Simulation summary

## InGaZnO4 in the amorphous state, Ga atom (bonded to 5 O; to 6 O without the defect; 3.40 Å from the defect) at interstitial H (charge +1; as a hydroxyl; nearest metals Zn at 2.2 Å, Zn at 2.4 Å, Zn at 2.7 Å, In at 2.7 Å and In at 2.9 Å)
r2SCAN results
remark: such values missed their lab check; a learned potential made the glass; the sign means little, as η is near 1
quadrupole interaction constant C_Q of the ⁷¹Ga nucleus: 16.6 MHz
electric field gradient asymmetry parameter: 0.95

## amorphous oxide with a metal composition of In:Ga:Zn = 4:2:3, Ga atom (bonded to 5 O; 3.43 Å from the defect) at an O vacancy holding one H (charge +1; as H on metal; the missing O was bonded to 3 In and 1 Zn; nearest metals In at 2.1 Å, In at 2.3 Å, Zn at 2.3 Å, In at 2.4 Å and Zn at 3.2 Å)
LAK on r2SCAN geometries results
remark: such values missed their lab check; a learned potential made the glass
quadrupole interaction constant C_Q of the ⁷¹Ga nucleus: 12.2 MHz

## amorphous oxide with a metal composition of In:Ga:Zn = 1:4:1, Ga atom (bonded to 4 O; to 5 O without the defect; 3.82 Å from the defect) at an O vacancy (charge +2; the missing O was bonded to 3 Ga; nearest metals Ga at 1.8 Å, Ga at 2.1 Å, Ga at 2.3 Å, In at 2.8 Å and Ga at 3.3 Å)
HSE06 on r2SCAN geometries results
remark: such values missed their lab check; a learned potential made the glass; includes a lasting rearrangement of the glass
quadrupole interaction constant C_Q of the ⁷¹Ga nucleus: -14.6 MHz

## amorphous In-Ga-Zn oxide (In:Ga:Zn = 1:3:2), Ga atom (bonded to 4 O; 3.49 Å from the defect) at an O vacancy (charge 0; the missing O was bonded to 3 Ga; nearest metals Ga at 1.4 Å, Ga at 1.6 Å, Ga at 3.3 Å, Zn at 3.3 Å and Zn at 3.3 Å)
r2SCAN results
remark: such values missed their lab check; a learned potential made the glass
quadrupole interaction constant C_Q of the ⁷¹Ga nucleus: -12.3 MHz
electric field gradient asymmetry parameter: 0.41

## amorphous oxide with a metal composition of In:Ga:Zn = 1:2:1, Ga atom (bonded to 5 O; to 4 O without the defect; 3.94 Å from the defect) at an O vacancy (charge +2; the missing O was bonded to 1 In and 2 Ga; nearest metals In at 1.8 Å, Ga at 2.1 Å, Ga at 2.9 Å, Zn at 3.2 Å and Ga at 3.3 Å)
r2SCAN results
remark: such values missed their lab check; a learned potential made the glass
quadrupole interaction constant C_Q of the ⁷¹Ga nucleus: -35.1 MHz
electric field gradient asymmetry parameter: 0.39

## Ga2O3 in the amorphous state, Ga atom (bonded to 5 O; 3.79 Å from the defect) at interstitial H (charge -1; as H on metal; nearest metals Ga at 1.5 Å, Ga at 2.9 Å, Ga at 2.9 Å, Ga at 3.0 Å and Ga at 3.3 Å)
r2SCAN results
remark: such values missed their lab check; a learned potential made the glass; usually not the lowest form at this charge; the sign means little, as η is near 1
quadrupole interaction constant C_Q of the ⁷¹Ga nucleus: 6.4 MHz
electric field gradient asymmetry parameter: 0.91

## amorphous In-Ga-Zn oxide (In:Ga:Zn = 3:1:2), Ga atom (bonded to 4 O at 1.80 to 1.90 Å), defect-free, quenched sample 3
HSE06 on r2SCAN geometries results
remark: such values missed their lab check; a learned potential made the glass
quadrupole interaction constant C_Q of the ⁷¹Ga nucleus: -17.0 MHz

## amorphous oxide with a metal composition of In:Ga:Zn = 3:2:1, Ga atom (neighbours O at 1.83, 1.85, 1.86 and 1.92 Å; nearest metal Zn at 2.79 Å; 2.92 Å from the defect) at interstitial H (charge +1; as a hydroxyl; nearest metals In at 2.5 Å, In at 2.7 Å, In at 2.7 Å, In at 2.9 Å and Ga at 2.9 Å)
LAK on r2SCAN geometries results
remark: such values missed their lab check; a learned potential made the glass; the sign means little, as η is near 1
quadrupole interaction constant C_Q of the ⁷¹Ga nucleus: -16.0 MHz
electric field gradient asymmetry parameter: 0.96